BO/Ru(10-15) by rev-vdW-DF2 (remark: this method missed its lab check) → formation energy E_f with respect to gaseous BH3, H2O and H2 -3.13 eV
an O vacancy in amorphous In-Ga-Zn oxide (In:Ga:Zn = 1:3:6), mean over sites, Fermi level at the conduction band minimum, against ½O2 by DD-PBE0 (remark: a learned potential made the glass; not checked against measurements; some of its traps are shallow in r2SCAN, and may ionise in a larger cell) → E_form, charge state 0 3.74 eV
interstitial F in amorphous In-Ga-Zn oxide (In:Ga:Zn = 4:2:3), at a site where it rests at charge -1 as a fluoride ion, with F bonded to Zn at 2.00 Å, In at 2.24 Å, In at 2.25 Å, Fermi level at the conduction band minimum, against ½F2 by HISS (remark: a learned potential made the glass; not checked against measurements; one site in one model) → E_form, charge state -1 -3.50 eV
interstitial O2 molecule in InGaZnO4 (amorphous, low density, 4.75 g/cm³), site: beside a void, form at q = 0: triplet O2, metal bonds: none on either O, EC − EF = 0 eV, reference: O2(g) by hybrid DFT (HSE06) (remark: a learned potential made the glass; not checked against measurements, and a related check on crystals missed; without dispersion; one site in one model; includes a lasting rearrangement of the glass) → E_form, charge state -2 -0.40 eV